DFT results

With HSE, we obtain for the (10-10) surface of GdPt2In (P63/mmc) (11.8 Å film) a calculated band-gap energy of 0.0 eV.

Calculations on silver scandium oxide (AgScO2) (C2/m, #12) with HSE yield a median optical transition energy of 7.198 eV.